Simulation summary

initially bare ZrN(100), after adsorbing 4.8 I per nm², 0.84 nm² cell by RPBE//r2SCAN+rVV10 → work function 5.15 eV, change in work function from the unmodified surface 3.02 eV
reaction of HF with In(OH)$_{2}$(H$_{2}$O)–AsH$_{2}$ (model compound for InAs) that cleaves the In–As linkage in aqueous solution, microsolvated with 1 extra explicit H₂O, c(etchant) = 1 mol L⁻¹, new group adds to the metal first by ωB97M-V/SMD//B3LYP-D4 (remark: this method missed its lab check; includes the metal's uptake of water; the metal may hold too few waters) → Gibbs energy of the reactant complex relative to the separated reactants (25 °C) -14.3 kJ/mol, Gibbs energy of the first transition state relative to the separated reactants (In-F forms and H transfer, 25 °C) 13.7 kJ/mol, Gibbs energy of the first intermediate relative to the separated reactants (with the bond whole and a new group other than water on the metal, 25 °C) -31.5 kJ/mol, Gibbs energy of the second transition state relative to the separated reactants (3 H transfers, 25 °C) 72.1 kJ/mol, Gibbs energy of the second intermediate relative to the separated reactants (with the bond whole and a new group other than water on the metal, 25 °C) 20.7 kJ/mol, Gibbs energy of the third transition state relative to the separated reactants (In-As breaks, 25 °C) 21.4 kJ/mol